Simulation summary

When a complex of substitutional aluminum and a nickel interstitial defect (Al_Si–Ni_i) in Si (charge -1, Cs symmetry) is calculated with RPBE at r2SCAN's lattice, the average Al–Si bond length (2 bonds of the defect Al, 64-site supercell, single k-point) is 2.389 Å.